Co3PdSe4S4 (space group C2/m) | PBEsol+DMFT | largest lasting magnetic moment of any d shell in the paramagnetic regime 0.163 μ_B | maximum equal-time d-shell moment 1.369 μ_B | quasiparticle mass enhancement factor m*/mb 1.156
SrTiN2O8 (space group C2/c), (100) biaxial strain, ε∥ = -3.6%, ε⊥ = 0 | r2SCAN (remark: doubtful) | orientationally averaged effective hole mass (harmonic average) 1.490 m_e